Computed values

Ce$_3$Ga$_3$Ge$_2$O$_{10}$S$_3$ (space group P$\bar{6}$2c)
functional: optB88-vdW
cell volume per atom: 15.8 Å³/atom